At the r2SCAN+D3(BJ)-ATM level, phosphorus incorporated on the magnesium sublattice in güggenite (MgCu2O3) (1 in 8) (remark: doubtful: it includes the strain energy of another functional's geometry) shows a substitution energy of 3.05 eV. At the LDA level, antimony incorporated on the lead sublattice (next to 5 S and 1 Se) in Pb3S2Se (space group P4/mmm, No. 123) (1 in 12) (remark: doubtful: it includes the strain energy of another functional's geometry) shows a substitution energy of 1.05 eV. According to SCAN+rVV10, selenium incorporated on the tellurium sublattice (next to 2 Cd and 2 Mg) in Mg3CdTe4 (space group P-4m2, No. 115) (1 in 16) (remark: doubtful: it includes the strain energy of another functional's geometry) has a substitution energy of -0.60 eV. According to PBEsol, lithium incorporated on the palladium sublattice (site 6 of 7) in Pd13B2 (space group P-1, No. 2) (1 in 26) has a substitution energy of -0.59 eV. At the LDA level, arsenic incorporated on the phosphorus sublattice (9-fold site) in MgCo6P4 (space group P-6m2, No. 187) (1 in 12) (remark: doubtful: it includes the strain energy of another functional's geometry) shows a substitution energy of 1.51 eV. According to PBEsol, N substituting for B in AlB2-type TiB2 (space group P6/mmm) (1 in 16) has a substitution energy of 2.74 eV. At the HSE06 level, As substituting for N in Lu2C3N6 (space group R32) (1 in 18) shows a substitution energy of 2.58 eV. At the r2SCAN+SOC level, lutetium incorporated on the hafnium sublattice (site 2 of 4) in Hf4S3Se4Te (space group P3m1, No. 156) (1 in 12) (remark: doubtful: it includes the strain energy of another functional's geometry) shows a substitution energy of 0.01 eV. At the MACE-MPA-0 (machine-learned potential) level, lanthanum incorporated on the niobium sublattice in potassium metaniobate (space group Pm, No. 6) (1 in 6) shows a substitution energy of 1.98 eV. According to PBEsol, Sb substituting for Si in ThSiSe (space group I4/mmm) (1 in 10) (remark: doubtful) has a substitution energy of -0.48 eV. According to AM05, platinum incorporated on the ruthenium sublattice in MgSc3Ru2 (space group P4/mmm, No. 123) (1 in 8) (remark: doubtful: it includes the strain energy of another functional's geometry) has a substitution energy of -1.47 eV. According to PBEsol, Ga substituting for Si in Ta2Co3Si (space group P63/mmc) (1 in 6) has a substitution energy of 1.35 eV. According to r2SCAN+D3(BJ), zinc incorporated on the gallium sublattice (site 2 of 5) in In2Ga5P4As3 (space group Cm, No. 8) (1 in 10) has a substitution energy of 0.86 eV. According to HSE06, bismuth incorporated on the vanadium sublattice in a sheet of VPdTe4 (1 in 6) (remark: doubtful: it includes the strain energy of another functional's geometry) has a substitution energy of 2.30 eV. According to PBEsol, mercury incorporated on the aluminum sublattice (next to 9 Al and 3 Pt) in PtCu3Al3 (space group R3m, No. 160) (1 in 12) has a substitution energy of 1.26 eV. According to LDA, lead incorporated on the indium sublattice (next to 8 In and 4 Y) in YScIn6 (space group P4/mmm, No. 123) (1 in 24) (remark: doubtful: it includes the strain energy of another functional's geometry) has a substitution energy of 0.21 eV. According to MS-PBEl, Ta substituting for Ti in Ti2Rh (space group I4/mmm) (1 in 18) (remark: doubtful: it includes the strain energy of another functional's geometry) has a substitution energy of 0.43 eV. According to OFR2, silicon incorporated on the arsenic sublattice (next to 6 Hf) in Hf3ZrBi2As2 (space group P3m1, No. 156) (1 in 8) (remark: doubtful: it includes the strain energy of another functional's geometry) has a substitution energy of 0.69 eV. According to PBEsol, boron incorporated on the carbon sublattice (site 1 of 2) in Hf8C3N4 (space group C2/m, No. 12) (1 in 6) has a substitution energy of 0.93 eV. According to r2SCAN, lutetium incorporated on the indium sublattice in corundum-type diindium trioxide (1 in 12) has a substitution energy of -4.85 eV. At the r2SCAN+rVV10 level, P substituting for Ni in O1-NiO2 (space group P-3m1) (1 in 9) shows a substitution energy of -3.84 eV. At the PBEsol level, arsenic incorporated on the germanium sublattice (next to 2 Ge, 4 Mo and 5 Ti) in Ti4Mo2Ge5 (space group C2/c, No. 15) (1 in 20) shows a substitution energy of 0.00 eV. According to HSE06, P substituting for N in Zr6In2N (space group Fm-3m) (1 in 4) has a substitution energy of 0.93 eV. At the r2SCAN level, magnesium incorporated on the indium sublattice (site 2 of 2) in ScIn2N3 (space group Cc, No. 9) (1 in 12) shows a substitution energy of 0.28 eV. At the SevenNet-l3i5 (machine-learned potential) level, titanium incorporated on the niobium sublattice (site 3 of 3) in niobium(IV) selenide (space group P-6m2, No. 187) (1 in 12) (remark: doubtful: it includes the strain energy of another functional's geometry) shows a substitution energy of -0.52 eV. According to GAM, cobalt incorporated on the copper sublattice in Ti4CuGaN2 (space group P-6m2, No. 187) (1 in 4) has a substitution energy of 0.30 eV. According to r2SCAN, germanium incorporated on the phosphorus sublattice in iron(II) diphosphate (space group C2/m, No. 12) (1 in 6) (remark: doubtful: the reference from which the result counts may be unsound) has a substitution energy of 0.60 eV. At the r2SCAN+rVV10 level, chromium incorporated on the tantalum sublattice in Zn3Ta2O8 (space group C2/c, No. 15) (1 in 4) (remark: doubtful: it includes the strain energy of another functional's geometry) shows a substitution energy of 4.91 eV. According to r2SCAN+D3(BJ)-ATM, nitrogen incorporated on the oxygen sublattice in Zr3NbO (space group R-3m, No. 166) (1 in 7) has a substitution energy of 1.62 eV. At the r2SCAN level, germanium incorporated on the silicon sublattice in LiNi2Si (space group Fm-3m, No. 225) (1 in 8) shows a substitution energy of 0.65 eV. At the PBEsol level, arsenic incorporated on the tellurium sublattice in Cd3HgSe2Te2 (space group Cmm2, No. 35) (1 in 8) (remark: doubtful) shows a substitution energy of 1.21 eV. At the BEEF-vdW level, chlorine incorporated on the fluorine sublattice in BaSrAg2Te2F2 (space group P4mm, No. 99) (1 in 8) (remark: doubtful: it includes the strain energy of another functional's geometry) shows a substitution energy of 2.54 eV.